DFT results

PdNi$_3$PtY (Imma, No. 74) | PBEsol | ΔE$_f$: -0.46 eV/atom
In$_2$AlGa$_3$Zn$_2$ (Immm, No. 71) | vdW-DF | density of states N(E) averaged over approximately E$_F$ ± 0.2 eV: 0.394 states/eV per atom
AgLa$_5$Se$_8$ (I$\bar{4}$, No. 82) | HSE06 | electron effective mass m*: 0.64 m_0
monoclinic Cd5SnSTeSe4 (#8) | r2SCAN (remark: doubtful: it includes the strain energy of another functional's geometry) | ΔE$_f$: -0.56 eV/atom